First-principles data

formula	symmetry	method	average distance from Se to the nearest atom [angstrom]
triclinic Ag2Hg2P2Se7S	P1	r2SCAN meta-GGA	2.227